According to HSE06, the (V_O–V_Si) defect complex in zircon-type ZrSiO4 (remark: the host may rearrange around v_O–v_Si(+1); v_O–v_Si can rearrange into a lower defect) has a magnetic moment (q = +1) of 1 μ_B.
According to HSE06, the (F_O–Sr_Hf) defect complex in hafnium zirconate (space group Pc) (compositionally ordered alloy) (remark: the host may rearrange around F_O–Sr_Hf(+1)) has a magnetic moment (q = +1) of 0 μ_B.
According to HSE06, the point defect S_N in hexagonal gallium(III) nitride has a magnetic moment (q = +1) of 0 μ_B.
According to HSE06, the (Be_Al–Zr_Al) defect complex in w-aluminium nitride has a magnetic moment (q = +1) of 1 μ_B, a magnetic moment (q = 0) of 0 μ_B and a magnetic moment (q = -1) of 1 μ_B.
According to HSE06, the point defect Si_Al in corundum (aluminium oxide) has a magnetic moment (q = +1) of 0 μ_B and a magnetic moment (q = -1) of 0 μ_B.
According to HSE06, the (Zr_Si–Na_i) defect complex in alpha-quartz silicon dioxide (space group P3_221) has a magnetic moment (q = +1) of 0 μ_B.
At the HSE06 level, the (V_In–H_i) defect complex in indium gallium zinc oxide (space group P2/m) (compositionally ordered alloy) (remark: the host may rearrange around v_In–H_i(+1)) shows a magnetic moment (q = +1) of 1 μ_B.
At the HSE06 level, the (N_Si–Ni_i) defect complex in diamond cubic elemental silicon (remark: the host may rearrange around N_Si–Ni_i(-1)) shows a magnetic moment (q = -1) of 0 μ_B.
According to HSE06, the (Ta_Hf–H_i) defect complex in ferroelectric orthorhombic hafnium dioxide has a magnetic moment (q = +2) of 0 μ_B, a magnetic moment (q = 0) of 0 μ_B, a magnetic moment (q = -1) of 1 μ_B, a magnetic moment (q = -2) of 0 μ_B and a magnetic moment (q = -3) of 1 μ_B.
At the HSE06 level, the (B_Si–C_Si) defect complex in beta-trisilicon tetranitride (remark: some electrons of B_Si–C_Si(-4) may be the host's own; B_Si–C_Si(-4) may not be converged) shows a magnetic moment (q = -4) of 1 μ_B.
At the HSE06 level, the (B_Be–V_O) defect complex in wurtzite beryllia (remark: B_Be–v_O can rearrange into a lower defect) shows a magnetic moment (q = +3) of 0 μ_B, a magnetic moment (q = +1) of 0 μ_B and a magnetic moment (q = -1) of 0 μ_B.
At the HSE06 level, Si on Sb's site next to a vacancy of Ga in zinc-blende GaSb (space group F-43m) (remark: Si_Sb–v_Ga can rearrange into a lower defect) shows a magnetic moment (q = -1) of 1 μ_B, a magnetic moment (q = -2) of 0 μ_B and a magnetic moment (q = -3) of 1 μ_B.